Formula & Space group & Case & Method & Remark & ΔE_f [eV] \\
\hline
ordered Mg0.125Cd0.875Se0.75Te0.25 & No. 5 & neutral cadmium-on-tellurium antisite (Cd_Te), 32-atom supercell, referenced to the pure elements & DFT-HSE06 & doubtful: it includes the strain energy of another functional's geometry & 3.15 \\
CaSO4 & No. 88 & neutral calcium vacancy defect (v_Ca), 24-atom supercell, referenced to the pure elements & DFT-r2SCAN & - & 11.38 \\
InGa2TeSe2 & No. 156 & neutral gallium vacancy defect (v_Ga) (next to 1 In and 3 Te), 48-atom supercell, referenced to the pure elements & r²SCAN+D3(BJ) & - & 2.28 \\
LiO & No. 187 & neutral lithium vacancy defect (v_Li) (site 1 of 2), 48-atom simulation cell, O-rich chemical potentials & optB86b-vdW & doubtful: it includes the strain energy of another functional's geometry & 0.27 \\
Sr2MoAlO6 & No. 225 & neutral aluminum vacancy defect (v_Al), 40-atom supercell, referenced to the pure elements & DFT-r2SCAN & - & 5.69 \\
TaRh & No. 129 & neutral tantalum vacancy defect (v_Ta), 32-atom simulation cell, Rh-rich chemical potentials & DFT-r2SCAN & - & 2.59 \\
Sc2Rh4Pt2B & No. 139 & neutral platinum vacancy defect (v_Pt), 36-atom supercell, referenced to the pure elements & DFT-HSE06 & doubtful: it includes the strain energy of another functional's geometry & 2.92 \\
In3PAsSb & No. 6 & neutral phosphorus-on-arsenic antisite (P_As) (site 2 of 2), 24-atom supercell, referenced to the pure elements & DFT (LDA) & doubtful: it includes the strain energy of another functional's geometry & 0.15 \\
Cs2BaThS4 & No. 10 & neutral cesium vacancy defect (v_Cs) (site 1 of 2), 32-atom supercell, referenced to the pure elements & mBEEF & doubtful: it includes the strain energy of another functional's geometry & 3.25 \\
InAl2BP4 & No. 6 & neutral aluminum vacancy defect (v_Al) (site 1 of 2), 32-atom supercell, referenced to the pure elements & DFT-r2SCAN & - & 3.86 \\
RbSO2H & No. 12 & neutral oxygen vacancy defect (v_O) (site 2 of 3), 40-atom supercell, referenced to the pure elements & DFT-PBEsol & - & 2.82 \\
Rh6SnSb & No. 225 & neutral rhodium vacancy defect (v_Rh), 32-atom supercell, referenced to the pure elements & vdW-DF2 & doubtful: it includes the strain energy of another functional's geometry & 0.14 \\
Cu2Zn3 & Fdd2 & neutral Zn vacancy (site 1 of 2), 30-atom cell, Zn-rich & DFT-PBEsol & doubtful & 0.71 \\
ZrTi4NbN6 & No. 10 & neutral titanium vacancy defect (v_Ti) (site 2 of 2), 24-atom supercell, referenced to the pure elements & MS1 & doubtful: it includes the strain energy of another functional's geometry & 2.39 \\
In6Al2N5P3 & No. 8 & neutral indium vacancy defect (v_In) (site 6 of 6), 32-atom supercell, referenced to the pure elements & DFT-r2SCAN & - & 5.90 \\
Zr2Nb2CN & No. 99 & neutral zirconium vacancy defect (v_Zr) (next to 1 N), 24-atom supercell, referenced to the pure elements & DFT (LDA) & doubtful: it includes the strain energy of another functional's geometry & 3.15 \\
Ba8RhAu2Cu & No. 10 & neutral barium vacancy defect (v_Ba) (next to 2 Au and 1 Rh), 24-atom supercell, referenced to the pure elements & DFT-PBEsol & - & 1.93 \\
LuAl3C3 & P63/mmc & neutral Lu vacancy, 56-atom cell, from the pure elements & DFT-r2SCAN & doubtful & 6.60 \\
Y2ScGaN & No. 123 & neutral gallium vacancy defect (v_Ga), 30-atom supercell, referenced to the pure elements & DFT-r2SCAN & - & 3.57 \\
Ta2TiC2Si & No. 107 & neutral tantalum vacancy defect (v_Ta) (5-fold site), 30-atom supercell, referenced to the pure elements & SCAN+rVV10 & doubtful: it includes the strain energy of another functional's geometry & 7.50 \\
Tl5Te3 & No. 140 & neutral thallium vacancy defect (v_Tl) (6-fold site), 32-atom simulation cell, Tl-rich chemical potentials & LAK & doubtful: it includes the strain energy of another functional's geometry & 1.03 \\
SnGe2N4 & No. 122 & neutral tin-on-germanium antisite (Sn_Ge), 28-atom supercell, referenced to the pure elements & MS1 & doubtful: it includes the strain energy of another functional's geometry & 1.23 \\
PdAu6Cu & No. 123 & neutral copper-on-palladium antisite (Cu_Pd), 32-atom supercell, referenced to the pure elements & DFT-HSE06 & doubtful: it includes the strain energy of another functional's geometry & 0.32 \\
Mg3ZrPt2 & No. 26 & neutral magnesium-on-platinum antisite (Mg_Pt) (next to 5 Mg and 4 Zr), 24-atom supercell, referenced to the pure elements & DFT-HSE06 & doubtful: it includes the strain energy of another functional's geometry & 3.35 \\